Simulation summary

Task: estimate the MEAM (force field) result for the (111) face of L12 TiNi3 (8.2 Å thick).
Answer: surface energy γ 2.10 J/m^2

Task: estimate the PET-OMAD-S (machine-learned potential) result for the (11-20) face of wurtzite CdTe (P63mc) (9.2 Å thick).
Answer: surface energy γ 0.22 J/m^2

Task: estimate the PET-OMat-S (machine-learned potential) result for the (001) face of B20 CrSi (9.1 Å thick).
Answer: surface energy γ 2.16 J/m^2

Q: What does GGA-PBE give for the (001) surface of bcc Fe (Im-3m) (21.2 Å film)?
A: The surface energy γ is 2.52 J/m^2.
In the lab, Fe (δ, Im-3m) shows a mean surface energy of 1.91 J/m² (at melting point, in argon, zero creep).

Task: estimate the SevenNet-0 (machine-learned potential) result for the (100) face of Ti2GeSi3 (C2) (8.4 Å thick).
Answer: surface energy γ 1.13 J/m^2

Q: What does PET-OMat-S (machine-learned potential) give for the (010) face of SnGeSb2Te5 (Cm) (12.4 Å thick)?
A: The surface energy γ is 0.07 J/m^2.

Q: What does MACE-MPA-0+D3(BJ) (machine-learned potential) give for the (010) face of TaNbO5 (P21/m) (7.7 Å thick)?
A: The surface energy γ is 0.80 J/m^2.

Task: estimate the GGA-PBE result for the (010) face of HfTiSi4 (Amm2) (5.4 Å thick).
Answer: surface energy γ 2.00 J/m^2

Task: estimate the PW91 result for the (110) face of LaNiSi (I41md) (4.4 Å thick) (remark: doubtful: it includes the strain energy of another functional's geometry).
Answer: surface energy γ 1.27 J/m^2

Task: estimate the r²SCAN+D4 result for the (11-20) face of wurtzite ZnSe (P63mc) (8.1 Å thick) (remark: doubtful: it includes the strain energy of another functional's geometry).
Answer: surface energy γ 0.47 J/m^2
Experiment gives ZnSe (F-43m) a surface energy of 0.6 J/m² ((110) face, fracture energy, fracture experiments).

Task: estimate the GGA-PBE result for the (10-10) face of delta′-NbN (P63/mmc) (12.8 Å thick) (remark: doubtful: it includes the strain energy of another functional's geometry).
Answer: surface energy γ 2.24 J/m^2

Task: estimate the SevenNet-l3i5+D3(BJ) (machine-learned potential) result for the (11-20) face of RbSbF6 (R-3) (15.5 Å thick).
Answer: surface energy γ 0.19 J/m^2